Calculated properties

formula, symmetry, system, functional, Fe off-site displacement Δr [angstrom]
zinc-blende Ge0.5Si0.5, "F-43m, No. 216", "Fe-on-Si substitution (Fe_Si), ordered cell, defect charge -2, 2S = 4", DFT-r2SCAN, 0.01